First-principles data

According to HSE06 hybrid DFT, B on Ga's site next to Ca on Ga's site in wurtzite GaN in P63mc (net spin 1 μB at charge 0 and 0 μB at charge -1) (remark: such energies were too low in their lab check) has a vertical photoluminescence energy for electron capture at charge 0 of 1.40 eV, a vertical excitation energy from the defect level to the CBM, initial charge state -1 of 2.86 eV, an Eem for hole capture at q = -1 (vertical, if radiative) of 0.35 eV and a Franck-Condon photoionization energy for hole release from charge 0 of 1.82 eV.
According to r2SCAN meta-GGA, Cl on C's site next to vanadium (V, which isn't a vacancy) on Si's site in 4H-SiC in P63mc (on the quasi-cubic site of C and the quasi-cubic site of Si, net spin 3 μB at charge +1 and 2 μB at charge 0) (remark: the spin is unsure; such energies were too low in their lab check) has a vertical photoluminescence energy for electron capture at charge +1 of 0.11 eV, a vertical excitation energy from the defect level to the CBM, initial charge state 0 of 0.74 eV, an Eem for hole capture at q = 0 (vertical, if radiative) of 1.86 eV and a Franck-Condon photoionization energy for hole release from charge +1 of 2.49 eV.
At the DD-r2SCAN level, a vacant Zn site complexed with substitutional Ag on the Zn site in zincite (OZn) (net magnetization 1 μB (q = 0), 0 μB (q = -1)) (remark: a lower electronic state was found; such values missed their lab check) shows a vertical photoluminescence energy for electron capture at charge 0 of 1.13 eV, a vertical excitation energy from the defect level to the CBM, initial charge state -1 of 2.92 eV, an Eem for hole capture at q = -1 (vertical, if radiative) of 0.43 eV and a Franck-Condon photoionization energy for hole release from charge 0 of 2.22 eV.
According to HSE06 hybrid DFT, a vacant O site complexed with substitutional N on the O site in monoclinic HfO2 (at O sites with 3 Hf neighbors (average 2.08 Å) and 3 Hf neighbors (average 2.08 Å), spin moment 0 μB in the +3 charge state and 1 μB in the +2 charge state, with the +2 charge state in a metastable structure) (remark: one charge is never the lowest (negative U); such energies were too low in their lab check) has a vertical photoluminescence energy for electron capture at charge +3 of 0.80 eV and a vertical excitation energy from the defect level to the CBM, initial charge state +2 of 3.22 eV.
At the r2SCAN meta-GGA level, a vacant Zr site in O4SiZr in No. 141 (total magnetic moment 0 μB for q = 0 and 1 μB for q = -1, metastable configuration at q = -1) (remark: the spin is unsure; a lower electronic state was found; one charge is never the lowest (negative U); such energies were too low in their lab check) shows a vertical photoluminescence energy for electron capture at charge 0 of 0.51 eV and a Franck-Condon photoionization energy for hole release from charge 0 of 4.72 eV.
At the HSE06 hybrid DFT level, Pt at a substitutional site complexed with As at a substitutional site in diamond cubic Si (net magnetization 0 μB (q = +1), 1 μB (q = 0)) (remark: such energies were too low in their lab check) shows a vertical photoluminescence energy for electron capture at charge +1 of 0.42 eV, a vertical excitation energy from the defect level to the CBM, initial charge state 0 of 0.67 eV, an Eem for hole capture at q = 0 (vertical, if radiative) of 0.47 eV and a Franck-Condon photoionization energy for hole release from charge +1 of 0.72 eV.
At the r2SCAN meta-GGA level, Te on O's site in bixbyite In2O3 in Ia-3 (net spin 0 μB at charge +2 and 1 μB at charge +1) (remark: one charge is never the lowest (negative U); the host also self-traps holes; such energies were too low in their lab check) shows an Eem for hole capture at q = +1 (vertical, if radiative) of 0.45 eV.
According to r2SCAN meta-GGA, Mn on Zr's site in monoclinic ZrO2 in P21/c (net spin 1 μB at charge +2 and 2 μB at charge +1) (remark: the spin is unsure; may be a broken-symmetry spin state; one charge would lose its carrier to a band; such energies were too low in their lab check) has a vertical photoluminescence energy for electron capture at charge +2 of 3.66 eV.
According to HISS, Zn on Ga's site in beta-Ga2O3 in C2/m (on the Ga site with 4 O neighbours at a mean 1.84 Å, net spin 1 μB at charge 0 and 0 μB at charge -1, in a metastable form at charge -1) (remark: such values missed their lab check) has a vertical photoluminescence energy for electron capture at charge 0 of 2.24 eV and a vertical excitation energy from the defect level to the CBM, initial charge state -1 of 5.08 eV.
According to DD-r2SCAN, substitutional Sb on the La site in A-La2O3 (total magnetic moment 1 μB for q = -1 and 0 μB for q = -2, metastable configuration at q = -2) (remark: one charge is never the lowest (negative U); the host also self-traps holes; such values missed their lab check) has an Eem for hole capture at q = -2 (vertical, if radiative) of 3.06 eV and a Franck-Condon photoionization energy for hole release from charge -1 of 5.61 eV.
At the HISS level, substitutional Ti on the Si site complexed with substitutional C on the Si site in β-N4Si3 (total magnetic moment 0 μB for q = 0 and 1 μB for q = -1, metastable configuration at q = 0) (remark: such values missed their lab check) shows a vertical photoluminescence energy for electron capture at charge 0 of 2.64 eV, a vertical excitation energy from the defect level to the CBM, initial charge state -1 of 4.20 eV, an Eem for hole capture at q = -1 (vertical, if radiative) of 2.43 eV and a Franck-Condon photoionization energy for hole release from charge 0 of 3.99 eV.
According to DD-r2SCAN, substitutional N on the O site in rock-salt MgO (net magnetization 0 μB (q = +3), 1 μB (q = +2)) (remark: it has rearranged away from the named sites; a lower electronic state was found; one charge is never the lowest (negative U); such values missed their lab check) has a vertical photoluminescence energy for electron capture at charge +3 of 2.39 eV and a Franck-Condon photoionization energy for hole release from charge +3 of 6.23 eV.